formula & symmetry & system & theory & ionization potential [eV] & lab value \\
\hline
TlBaOBr & Pmmn, orthorhombic & (111) slab & rev-vdW-DF2 & 4.22 & - \\
Li2SrO2 & P-3m1, trigonal & (0001) slab & DFT-r2SCAN & 4.51 & - \\
RbBaInTe3 & Cmcm, orthorhombic & (010) slab & r2SCAN+rVV10 & 3.75 & - \\
MgSnI4 & C2/m, monoclinic & (100) slab & vdW-DF-cx & 5.58 & - \\
K2BaCe2As4 & R-3m, rhombohedral & (0001) slab & r2SCAN+rVV10 & 1.57 & - \\
alpha-cristobalite SiO2 & P4_12_12, tetragonal & (101) slab & r2SCAN+rVV10 & 8.02 & SiO2 (amorphous): ionisation energy 9.4 eV \\
Ca2ZnSi2O7 & P-421m & (101) surface & DFT-r2SCAN & 6.06 & - \\
Na3NbI2F6 & P-3, trigonal & (01-12) slab & r2SCAN+rVV10 & 6.61 & - \\
NaOH & Cmc2_1, orthorhombic & (010) slab & r2SCAN+rVV10 & 4.18 & - \\
HgCd2Br4Cl2 & R-3m, rhombohedral & (0001) slab & r2SCAN+rVV10 & 7.25 & - \\
α-NaAlO2 & R-3m & (10-14) surface & DFT-r2SCAN & 5.40 & - \\
Mg4P6N12S & I-43m & (100) surface & DFT-r2SCAN & 5.02 & - \\
2H-PbI2 & P-3m1, trigonal & (0001) slab & r2SCAN+rVV10 & 6.56 & - \\
PbCdI3 & P-31m & (10-12) surface & r2SCAN+rVV10 & 5.78 & - \\
AuAcO2 & R-3m & (01-12) surface & r2SCAN+rVV10 & 4.40 & - \\
YBiO4 & C2/c, monoclinic & (12-1) slab & r2SCAN+rVV10 & 6.17 & - \\
BaNiTeO6 & P312, trigonal & (0001) slab, without spin polarization & r2SCAN+rVV10 & 3.62 & - \\
Pb5O4I2 & C2/m, monoclinic & (001) slab & r2SCAN+rVV10 & 5.20 & - \\
ScAlF6 & R-3 & (01-12) surface & r2SCAN+rVV10 & 10.42 & - \\
beta-BeO & - & (100) slab & r2SCAN+rVV10 & 7.23 & - \\
LiPaO3 & I41/amd & (001) surface & r2SCAN+rVV10 & 4.95 & - \\
CdSnCl6 & R-3, rhombohedral & (0001) slab & r2SCAN+rVV10 & 8.05 & - \\
Ca4PbI4 & C2/m & (001) surface & rev-vdW-DF2 & 3.23 & - \\
GaAcO3 & R-3c & (10-14) surface & DFT-r2SCAN & 6.20 & - \\
CsCu3O2 & P-3m1, trigonal & (0001) slab & r2SCAN+rVV10 & 2.14 & - \\
TaNBr2 & Imm2 & (010) surface & r2SCAN+rVV10 & 5.13 & - \\
CeThN3H & P3m1, trigonal & (11-20) slab & r2SCAN+rVV10 & 3.26 & - \\
Ba2YO3F & P4/nmm, tetragonal & (001) slab & DFT-r2SCAN & 4.11 & - \\
CdI & P-3m1, trigonal & (0001) slab & r2SCAN+rVV10 & 5.98 & - \\
MgAl2Se4 & R-3m & (0001) surface & r2SCAN+rVV10 & 6.71 & - \\
Lu2PoO2 & I4/mmm & (001) surface & r2SCAN+rVV10 & 5.45 & - \\
AgXeI & P4/nmm, tetragonal & (001) slab & r2SCAN+D4 & 5.92 & - \\